Crystal & Space group & System & Theory & Remark & Result \\
\hline
Zn4TeSSe2 & Cm & - & PBEsol & - & hole effective mass (harmonic mean over directions) 0.225 m0; modulus of rigidity (Hill average) 28.41 GPa; isotropic Young's modulus in the Voigt–Reuss–Hill (VRH) scheme 74.06 GPa; highest phonon frequency at q = 0 for the cell used in the calculation 299.6 cm-1; mixing energy relative to Zn2SSe and Zn2TeSe in the Cm structure 20.82 meV/atom \\
Ga2InAu2 & No. 194 & Cd_Ga, Cd doping level: 25% & LDA & - & density of electronic states g(E) within roughly 0.4 eV on either side of the Fermi level 0.354 states/eV per atom \\
H2YGaO4 & No. 6 & - & LDA & - & effective mass of electrons 0.41 m0 \\
Ru2YSi2 & No. 139 & - & PBEsol & - & heat of formation -0.93 eV per atom \\
BaSrCa8 & P4/m & neutral Ca interstitial, 30-atom cell & PBEsol & - & density of electronic states g(E) within roughly 0.4 eV on either side of the Fermi level 1.302 states/eV per atom \\
bct C(1 0 1) slab & No. 139 & d_slab = 10.8 Å, hydrogen termination & PBE & doubtful: it includes the strain energy of another functional's geometry & excess energy per unit surface area vs. the bulk and free H2 molecules -0.672 J m-2 \\
AlPO4 & P21 & (001) surface, 4.5 Å film & PBEsol & doubtful: it includes the strain energy of another functional's geometry & surface energy per unit area 0.46 J m-2 \\
Co3PtPd2O6 & No. 12 & - & r²SCAN & - & density of electronic states g(E) within roughly 0.4 eV on either side of the Fermi level 0.148 states/eV per atom \\
SnFeMn2(1 0 0) slab & No. 40 & 4.3 Å thick & MACE-MPA-0 (machine-learned potential) & - & surface energy per unit area 1.18 J m-2 \\
In5AlTe3Se3 & - & two-dimensional (2D) nanosheet & LAK & doubtful & VBM depth below vacuum 5.73 eV \\
SnC & P3m1 & (11-20) surface, 7.1 Å film & LDA & - & density of electronic states g(E) within roughly 0.2 eV on either side of the Fermi level 0.162 states/eV per atom \\
diamond cubic Si & Fd-3m & (111) surface, 15.7 Å film, hydrogen-capped & HSE06 & - & electron affinity 3.62 eV \\